Simulation summary

1. wurtzite BP (P63mc): WC formation enthalpy -0.44 eV per atom; vs lab value: BP (phase not stated): formation enthalpy -27.6 kcal/mol (298 K, crystalline, fluorine bomb calorimetry)